formula  space group  method  remark  formation energy [eV/atom]
monoclinic MgPt2Si2  C2/m, no. 12  DFT (PBEsol)  -  -0.7
Hf4W  I4/m  HSE06 hybrid DFT  -  0.1
tetragonal ScLaRu2Sn2  P4mm, no. 99  optB88-vdW  doubtful: it includes the strain energy of another functional's geometry  -0.5
hexagonal Sc6PtAl2  P-62m, no. 189  r2SCAN meta-GGA  -  -0.6
orthorhombic TaAlRu3  Cmcm, no. 63  optB88-vdW  doubtful: it includes the strain energy of another functional's geometry  -0.4
TiAuGa  F-43m  MS2  -  -0.5
CaAuCu4  F-43m  DFT (PBEsol)  -  -0.2
orthorhombic LaCuGaAl2  Imm2, no. 44  r2SCAN meta-GGA  -  -0.5
tetragonal LaAu2Si2  I4/mmm, no. 139  SOGGA  -  -0.7
rhombohedral Ga2AlBN4  R3m, no. 160  rMS-RPBEl  -  -0.5
orthorhombic Y2Sc2InN5  Immm, no. 71  DFT-LDA  doubtful: it includes the strain energy of another functional's geometry  -1.8
monoclinic LuAs2P  Pm, no. 6  DFT (PBEsol)  -  -0.7
EuPd2Pt2Ag  Imm2  MS-B86bl  doubtful: it includes the strain energy of another functional's geometry  -0.5
TaV3  Fm-3m  PET-MAD-S 1.6 (machine-learned potential)  -  0.0
cubic HfRuIrTl  F-43m, no. 216  HSE06 hybrid DFT  doubtful: it includes the strain energy of another functional's geometry  -0.5
orthorhombic ReNi5  Cmmm, no. 65  OFR2  doubtful: it includes the strain energy of another functional's geometry  0.0